Ge1 Sb4 Se4 Sn1 Te4, nanosheet; DFT (PBE) (remark: doubtful: it includes the strain energy of another functional's geometry); mixing enthalpy ΔH_mix with respect to SnGeSb4Te8 and SnGeSb4Se8 in the same 2D structure 15.27 meV atom⁻¹